According to PBEsol, Ge5Si9 (R3m, #160) (+1% (10-10) biaxial strain, out-of-plane dimension fixed) (remark: doubtful: the gap is so narrow that the bands may be inverted) has an electron band mass of 0.27 m_e.

According to r2SCAN, Al3PAsSb (P3m1) (at 8 GPa) has a volume per atom of 22 Å^3/atom.

At the PBE level, rutile NbO2 shows a D(E) averaged from about 0.2 eV below to about 0.2 eV above EF of 0.519 states/eV per atom.

At the PET-OMAD-S (machine-learned potential) level, ScInGaAlO6 (R3, #146) (biaxial ε∥ = -1.5%, (0001) plane) shows a volume per atom of 10 Å^3/atom.

According to PBEsol, GaBNP (P3m1, #156) has a second-order elastic constant C33 of 440.5 GPa, a second-order elastic constant C44 of 85.11 GPa, a ν (Hill average) of 0.210, an empirically estimated Vickers hardness of 18.10 GPa, a polycrystalline P-wave velocity of 8.566 km/s and a polycrystalline transverse sound velocity of 5.189 km/s.

At the GFN1-xTB (tight binding) level, HfTi3O8 (C2/m, #12) (biaxial ε∥ = +1.5%, (100) plane) shows a volume per atom of 10 Å^3/atom.

According to PBEsol, HfZrSi2O8 (Pmm2, #25) (at 7.5 GPa) has a harmonic mean of the directional hole effective masses of 1.141 m_e.

According to GFN1-xTB (tight binding), Ti5C2N3 (I4/mmm, #139) (biaxial ε∥ = +0.5%, (110) plane) has a ΔE vs. the undeformed cell of 0.804 meV per atom and a mean in-plane stress (negative in compression) of 2.196 GPa.